Computed values

La$_{3}$BiSe$_{2}$ in P$\bar{3}$m1, I dopant on a Se site ($\mathrm{I_{Se}}$), 1/8 substitution by DFT (PBEsol) -> energy of substitution 1.54 eV
ordered Sn$_{0.3125}$Ge$_{0.3125}$Si$_{0.375}$ in P1, neutral Ge-site vacancy ($\mathrm{V_{Ge}}$) (site 2 of 5), relative to the pure elements, supercell of 32 atoms by SevenNet-l3i5+D3(BJ) (machine-learned potential) -> defect formation enthalpy ΔH$_{f}$ 0.61 eV
TiSnSe2Te2 in P2/m, neutral Sn-on-Ti antisite, 24-atom cell, from the pure elements by HSE06+D3(BJ) (remark: doubtful: it includes the strain energy of another functional's geometry) -> defect formation enthalpy ΔH$_{f}$ 2.01 eV
infinite-layer SrCuO$_{2}$ in P4/mmm, La dopant on a Sr site ($\mathrm{La_{Sr}}$), 1/8 substitution by r2SCAN meta-GGA -> a-axis lattice constant 3.929 Å, lattice parameter c 3.423 Å, average nearest-neighbor distance at the 8-coordinate dopant site 2.544 Å, ΔV/V (per-atom volumes) 0.436 %
ordered Sb$_{2}$S$_{0.5}$Te$_{2.5}$, free-standing 2D crystal by DFT-LDA -> IP 5.04 eV
Bi$_{2}$InS$_{4}$Cl in C2/m, (010)-oriented surface, 7.8 Å slab by DFT (PBEsol) -> EA 4.26 eV
CaAu$_{8}$Al$_{4}$ in C2/m, In dopant on an Al site ($\mathrm{In_{Al}}$), 1/8 substitution by DFT (PBEsol) -> average DOS within approximately ±0.4 eV of the Fermi level 0.316 states/eV per atom
Ca$_{2}$TiPb$_{3}$O$_{10}$ in P$\bar{1}$ by LDA+U (remark: doubtful: it includes the strain energy of another functional's geometry) -> enthalpy of mixing ΔH$_{mix}$ from the P$\bar{1}$ end members CaTi$_{2}$O$_{5}$ and CaPb$_{2}$O$_{5}$ 14.83 meV atom⁻¹
Hf5C4N in I4/m by DFT (PBEsol) -> enthalpy of formation -1.23 eV atom⁻¹
Fe4Co3PtNi2 in P4mm by DFT (PBEsol) -> a-axis lattice constant 2.836 Å, lattice parameter c 14.15 Å, crystallographic density D$_{x}$ 10.40 g cm⁻³, mean NN distance 2.419 Å, minimum interatomic distance 2.362 Å
Pt2Au3 in R-3m, (10-11) surface, 9.8 Å film by DFT (PBEsol) -> vacuum work function 5.48 eV
Pb$_{7}$S$_{5}$SeTe in Imm2, neutral S-site vacancy ($\mathrm{V_{S}}$) (site 2 of 5), relative to the pure elements, supercell of 28 atoms by SevenNet-l3i5 (machine-learned potential) -> defect formation enthalpy ΔH$_{f}$ 1.70 eV
K$_{2}$AgVSe$_{4}$ in Fddd, (100)-oriented surface, 7.3 Å slab by r2SCAN meta-GGA -> calculated energy band gap 0.00 eV
MgSc$_{2}$Ir in Fm$\bar{3}$m, (110)-oriented surface, 9.4 Å slab by DFT (PBEsol) -> vacuum work function 3.97 eV
ReO$_{2}$F$_{3}$ (rhenium dioxide trifluoride) in P2$_{1}$/c, W dopant on a Re site ($\mathrm{W_{Re}}$), 1/8 substitution by r²SCANh -> calculated HOMO-LUMO gap 2.963 eV, net μ$_{spin}$ per cell 1 μB, largest single-site spin moment (m$_{max}$) 0.721 μB
NbSe$_{2}$ (niobium diselenide) in P6$_{3}$/mmc, vanadium dopant on a Nb site (site 1 of 2), 1/12 substitution by r²SCAN+D3(BJ) -> average DOS within approximately ±0.4 eV of the Fermi level 0.453 states/eV per atom, spin polarisation near the Fermi level -26.64 %, net μ$_{spin}$ per cell 3.35 μB, largest single-site spin moment (m$_{max}$) 1.654 μB